compound	symmetry	method	result	expt.
HfTi₂Sb	Cmcm, no. 63	DFT (r2SCAN)	density ρ 8.38 g cm⁻³; energy relative to the most stable decomposition products -22 meV per atom; cohesion energy 5.04 eV per atom; Fermi-level density of states 0.42 per eV per atom	-
Cu₂CdSiTe₂S₂	C2, no. 5	r2SCAN+rVV10	density ρ 5.32 g cm⁻³; energy relative to the most stable decomposition products 52 meV per atom; cohesion energy 3.58 eV per atom	-
Ho₂IrCu	P2₁/m, no. 11	DFT (r2SCAN)	density ρ 11.71 g cm⁻³; energy relative to the most stable decomposition products -2 meV per atom; Fermi-level density of states 0.70 per eV per atom	-
inverse spinel zinc orthostannate	Imma, no. 74	r2SCAN+rVV10	density ρ 6.45 g cm⁻³; energy relative to the most stable decomposition products 13 meV per atom; cohesion energy 4.35 eV per atom	Zn2SnO4 (spinel, Fd-3m): density = 6.393 g/cm³ (X-ray density)
GaS (gallium(II) sulfide)	R3̄m, no. 166	r2SCAN+rVV10	density ρ 3.91 g cm⁻³; energy relative to the most stable decomposition products 6 meV per atom; cohesion energy 3.82 eV per atom	GaS (P63/mmc): density = 3.86 g/cm³ (298 K)
Sc₂TeO₆ (scandium tellurate)	P321, no. 150	DFT (r2SCAN)	density ρ 4.88 g cm⁻³; energy relative to the most stable decomposition products -77 meV per atom; cohesion energy 5.74 eV per atom	-
ThSc2	R-3m	DFT (r2SCAN)	density ρ 6.58 g cm⁻³; energy relative to the most stable decomposition products 31 meV per atom; cohesion energy 4.63 eV per atom; Fermi-level density of states 1.34 per eV per atom	-
Sc₆In₂N	Fm3̄m, no. 225	DFT (r2SCAN)	density ρ 4.67 g cm⁻³; energy relative to the most stable decomposition products 44 meV per atom; cohesion energy 4.58 eV per atom; Fermi-level density of states 0.82 per eV per atom	-
Zr₄GaN₂	Cmcm, no. 63	DFT (r2SCAN)	density ρ 7.01 g cm⁻³; energy relative to the most stable decomposition products 35 meV per atom; cohesion energy 6.40 eV per atom; Fermi-level density of states 0.34 per eV per atom	-
Ba2Sc2O5	Pbam	DFT (r2SCAN)	density ρ 5.24 g cm⁻³; energy relative to the most stable decomposition products 18 meV per atom; cohesion energy 6.35 eV per atom	-
Mg2CdZn2Se5	Imm2	DFT (r2SCAN)	density ρ 4.51 g cm⁻³; energy relative to the most stable decomposition products 14 meV per atom; cohesion energy 3.08 eV per atom	-
Th₂Rh₂Pb	P4/mbm, no. 127	DFT (r2SCAN)	density ρ 12.49 g cm⁻³; energy relative to the most stable decomposition products -28 meV per atom; cohesion energy 5.99 eV per atom; Fermi-level density of states 0.62 per eV per atom	-